When a free-standing (110) film of 7 cation layers cut from tetragonal (P42/nmc) HfO2 (indexed on a 3.6 × 3.6 × 5.2 Å cell, bare, held to its symmetry) is calculated with r²SCAN+rVV10 (remark: not checked against measurements; keeps its phase only while its symmetry is held), the average net cation charge from Bader analysis in cation layer 1 from the surface, mean of both surfaces is 2.59 e, the average net cation charge from Bader analysis in cation layer 2 from the surface, mean of both surfaces is 2.67 e, the average net cation charge from Bader analysis in cation layer 3 from the surface, mean of both surfaces is 2.67 e and the average net cation charge from Bader analysis in cation layer 4 from the surface, mean of both surfaces is 2.66 e.
When an O atom (bonded to 1 In, 1 Ga and 1 Zn; 2.73 Å from the defect) at an O vacancy holding two H (charge +2; as one H on metal and a hydroxyl; the missing O was bonded to 2 In and 2 Ga; nearest metals Ga at 1.8 Å, Ga at 2.2 Å, In at 2.4 Å, In at 2.5 Å and Zn at 3.5 Å) in a-In–Ga–Zn–O with cation ratio In:Ga:Zn = 4:2:3 is calculated with HSE06 on r²SCAN geometries (remark: such values missed their lab check; a learned potential made the glass), the nuclear quadrupole coupling constant C_Q of ¹⁷O is 5.47 MHz.
We ran r²SCAN+rVV10//rev-vdW-DF2 on the reaction Ru(acac)2(CO)2* → Ru(acac)2(CO)* + CO* on Ru(0001) (acac: acetylacetonate) (remark: the same calculation in rev-vdW-DF2 missed its lab check) and found that its transition-state energy relative to the adsorbed reactant is 0.24 eV and its Ea,app (from the gas-phase reactant) is -3.46 eV.
We ran HSE06-D3(BJ)//r²SCAN+rVV10 on the etch step HBr(g) → Br (on 1 Al) + H (on 1 O) (HBr splitting its H-Br bond, starting over Al and O) on amorphous Al2O3 surface with 7.2 fluorine atoms per square nanometer (periodic slab with a lateral area of 1.11 nm²) (remark: a surface atom is also pulled from its site; one patch of a glass that a learned potential made; the surface is metastable, as it has a lower form) and found that its calculated bandgap of the thin slab with surface states in the adsorbed-product configuration is 4.82 eV.
When MgCp2 adsorbed on bare Ge(100), with buckled dimers (p(2×2)) (undissociated, 0.78 molecules/nm²) is calculated with HSE06-D3//r²SCAN+rVV10 (remark: the same calculation in r2SCAN+rVV10 missed its lab check; partly dissociated, with a bond stretched by over 18%), the binding energy to the surface (negative if bound) is -1.56 eV.
When an In atom (with a share of the trapped electrons; neighbours O at 2.28 and 2.30 Å; nearest metal Zn at 3.39 Å; 3.65 Å from the defect) at an O vacancy holding one H (charge -1; as H on metal; the missing O was bonded to 2 In and 1 Ga; nearest metals Ga at 1.6 Å, In at 2.3 Å, Ga at 3.3 Å, In at 3.6 Å and In at 3.7 Å) in amorphous InGaZnO4 with a low mass density of 4.75 g cm⁻³ is calculated with LAK on r²SCAN geometries (remark: such values missed their lab check, which had only other elements; a learned potential made the glass; metals trap two of the electrons, and in HSE06 such forms are almost never as stable as charge +1), the QCC C_Q for In-115 is 286 MHz and the quadrupole asymmetry parameter η is 0.13.
We ran G₀W₀@r²SCAN + r²SCAN relaxation energies on La on B's site in zinc-blende BP in F-43m (remark: not converged with the cell's size; less sure for a partly filled d or f shell; not checked against measurements) and found that its (+1/0) charge transition level above the VBM is 0.66 eV.
When tetragonal P42/nmc Hf0.5Zr0.5O2 with Lu substituting 6.25% of the cation sites and charge-compensating vacancies on 1.56% of the O sites (lattice-matched to the polar phase's (001) plane under +2% biaxial strain, own minimum-energy orientation, cation disorder from a single Hf15Zr15Lu2O63 SQS) is calculated with r²SCAN+rVV10 (remark: the tetragonal cell is distorted, and is tetragonal only on average), the crystal density is 7.990 g cm⁻³ and the effective IR-active phonon frequency is 346 cm^-1.
When an orthorhombic (Pca2_1) Hf0.5Zr0.5O2(111) ferroelectric capacitor with Ru(0001) electrodes at zero bias (6 cation planes thick, ordered alloy, hcp Ru strained to fit the film, abrupt single-domain model, polarization counted from cubic fluorite, with 1/2 O added and 1/2 H added for each outermost cation at its top interface, polarized toward the top interface, at the interface that the polarization points away from) is calculated with r²SCAN+rVV10 (remark: not checked against measurements; the film became distorted at an interface), the Hf(film)–Ru(electrode) contacts per unit interface area is 15.5 per nm², the min. contact length (film Hf to electrode Ru) is 3.01 Å and the average length of interfacial contacts between Hf atoms of the film and Ru atoms of the electrode is 3.44 Å.
When the reaction RuO4 → RuO3* + O* (with further changes of bonds, opening one of the surface's Si-Si bonds, with one of its O inserted into a bond of the surface) on Si(100)-(2×1), with one H on each dimer atom (1.18 nm² cell, gas at 10 Pa) is calculated with transition-state theory on rev-vdW-DF2//r²SCAN+rVV10 (remark: this method missed its lab check on sticking probabilities; a higher saddle may lie on the way; a lower, reacted state exists; a spin crossing wasn't calculated; a structure isn't fully relaxed; an unconfirmed saddle; other bonds change too; the path was followed in a higher electronic state; with estimated vibrations), the decadic logarithm of the reverse reaction rate constant, k in s⁻¹, at 250 °C is 11.3 and the log10 of the reaction probability per surface collision at 250 °C is 0.0.
We ran PBE0-D3(BJ) on gaseous Li(NEtMe) and found that its total dipole moment is 5.07 D, its HOMO energy level is -4.19 eV, its calculated ΔE_HOMO-LUMO is 3.19 eV, its zero-point vibrational energy is 284.5 kJ mol⁻¹, its standard molar entropy S°_m(298 K) is 328 J/(mol K) and its harmonic vibrational frequency of the most intense IR band is 2892 cm^-1.
We ran r2SCAN meta-GGA on SiC in P63mc (4H polytype, in shear on (0001) along [1-100], other stresses relaxed) and found that its energy increase ΔE relative to the unsheared crystal at 1.4% shear strain is 1.1 meV/atom, its energy increase ΔE relative to the unsheared crystal at 3.5% shear strain is 6.8 meV/atom, its energy increase ΔE relative to the unsheared crystal at 7% shear strain is 27.0 meV/atom, its energy increase ΔE relative to the unsheared crystal at 10.5% shear strain is 60.2 meV/atom, its energy increase ΔE relative to the unsheared crystal at 14% shear strain is 105.1 meV/atom and its energy increase ΔE relative to the unsheared crystal at 17.5% shear strain is 160.6 meV/atom.